At the r²SCAN ΔSCF on r²SCAN+rVV10 geometries level, a surface Al atom (bonded to 3 O, and to Cl of the adsorbate; 0.3 Å above the adsorbate-free surface's top heavy atom) beside intact adsorbed MoOCl4 on bare α-Al2O3(0001) (coverage 0.73 per nm²) (remark: its lab check passed, but had no case like this; partly dissociated, with a bond stretched by over 18%; its calibration, in a metal, may not carry over; a bond of the surface opens) shows an Al 2p3/2 core-level binding energy (CLBE, from the surface's pre-adsorption vacuum level, aligned to one measured peak) of 78.75 eV.